Computed values

LC-ωPBE-D3(BJ)/SMD//B3LYP-D4 gives the aqueous cleavage of the Si-F bond of Si(OSiH3)3-F (a cluster model of fluorinated SiO2) by water (helped by F⁻) (with 3 extra explicit water molecules and 1 M etchant, via an associative route) (remark: this method missed its lab check) a relative Gibbs energy of the post-reaction complex (25 °C, separated reactants as zero) of 23.0 kJ mol⁻¹.
LC-ωPBE-D3(BJ)/SMD//B3LYP-D4 gives the Si-N cleavage reaction in the SiN_x wet etch by aqueous H$_3$PO$_4$ (model cluster Si(NH$_2$)$_3$-NHSi(NH$_2$)$_3$) (with 3 extra explicit water molecules and 1 M etchant, via an associative route) (remark: this method missed its lab check) a relative Gibbs energy of the post-reaction complex (25 °C, separated reactants as zero) of -121.4 kJ mol⁻¹.
ωB97M-V/C-PCM//B3LYP-D4 gives F⁻-mediated Si–Si scission of SiH$_2$(OH)-Si(SiH$_3$)(GeH$_3$)$_2$ (a cluster representing SiGe) in aqueous medium (with 3 extra explicit water molecules and 1 M etchant, via an associative route) (remark: this method missed its lab check) a relative Gibbs energy of the post-reaction complex (25 °C, separated reactants as zero) of -47.8 kJ mol⁻¹.
PBE0-D3(BJ)/SMD//B3LYP-D4 gives HF$_2$⁻ attack on a Sc(OH)$_2$(H$_2$O)-NHSc(OH)$_2$(H$_2$O) cluster representing ScN with Sc–N bond rupture in aqueous medium (pathway with the entering group first bound to the metal, at 1 M etchant with 3 more explicit waters) (remark: this method missed its lab check; includes the metal's uptake of water; the metal may hold too few waters; forms with a further bridge, which can be much lower, were left out) a relative Gibbs energy of the post-reaction complex (25 °C, separated reactants as zero) of -143.8 kJ mol⁻¹.
DLPNO-CCSD(T)/CBS//B3LYP-D4 plus ωB97M-V/SMD solvation predicts that the aqueous cleavage of the B-O bond of B(OH)2-OB(OH)2 (a cluster model of B2O3) by acid hydrolysis with H3O⁺ (3 further explicit waters, etchant at 1 mol/L, associative path) (remark: this method missed its lab check; probably too high, as the hydronium must stay beside the bond) has a relative Gibbs energy of the post-reaction complex (25 °C, separated reactants as zero) of 30.6 kJ mol⁻¹.
r²SCAN-D4/SMD//B3LYP-D4 predicts that the aqueous cleavage of the Si-N bond of Si(NH2)2(OH)-NHSiH3 (a cluster model of silicon nitride) by HF with H3PO4 (3 further explicit waters, etchant at 1 mol/L, its parts already together, associative path) (remark: this method missed its lab check) has a relative Gibbs energy of the post-reaction complex (25 °C, separated reactants as zero) of -132.2 kJ mol⁻¹.
PBE0-D3(BJ)/SMD//B3LYP-D4 predicts that Si nitride Si-N bond cleavage by F⁻ (Si(NHSiH$_3$)(NH$_2$)$_2$-NH$_2$ cluster, water as solvent) (with 3 extra explicit water molecules and 1 M etchant, via an associative route) (remark: this method missed its lab check) has a relative Gibbs energy of the post-reaction complex (25 °C, separated reactants as zero) of -1.2 kJ mol⁻¹.
ωB97M-V/SMD//B3LYP-D4 gives the Si-N cleavage reaction in the SiN_x wet etch by aqueous HF (model cluster Si(OH)$_3$-N(SiH$_3$)$_2$) (with 3 extra explicit water molecules and 1 M etchant, via an associative route) (remark: this method missed its lab check) a relative Gibbs energy of the post-reaction complex (25 °C, separated reactants as zero) of -24.8 kJ mol⁻¹.
LC-ωPBE-D3(BJ)/SMD//B3LYP-D4 predicts that the aqueous cleavage of the Si-N bond of Si(OPO(OH)2)(OH)2-NHSiH3 (a cluster model of nitride in phosphoric acid) by F⁻ (with 3 extra explicit water molecules and 1 M etchant, via an associative route) (remark: this method missed its lab check) has a relative Gibbs energy of the post-reaction complex (25 °C, separated reactants as zero) of -61.4 kJ mol⁻¹.
PBE0-D3(BJ)/SMD//B3LYP-D4 gives the aqueous cleavage of the Si-O bond of Si(OH)3-OTi(OH)3 (a cluster model of a silicate of Ti) by HF (3 further explicit waters, etchant at 1 mol/L, associative path) (remark: this method missed its lab check; includes the metal's uptake of water; the metal may hold too few waters; forms with a further bridge, which can be much lower, were left out) a relative Gibbs energy of the post-reaction complex (25 °C, separated reactants as zero) of 0.2 kJ mol⁻¹.
PBE0-D3(BJ)/SMD//B3LYP-D4 predicts that Si–O scission in SiO$_2$ by NH$_2$OH(aq) (attacking atom: O, cluster model: SiF$_3$-OSi(OH)$_3$) (with 3 extra explicit water molecules and 1 M etchant, via an associative route) (remark: this method missed its lab check) has a relative Gibbs energy of the post-reaction complex (25 °C, separated reactants as zero) of -10.9 kJ mol⁻¹.
ωB97M-V/C-PCM//B3LYP-D4 predicts that Si-Si scission by HF$_2$⁻(aq) (Si model cluster: Si(OH)$_3$-SiH$_2$OH) (with 3 extra explicit water molecules and 1 M etchant, via an associative route) (remark: this method missed its lab check) has a relative Gibbs energy of the post-reaction complex (25 °C, separated reactants as zero) of -136.2 kJ mol⁻¹.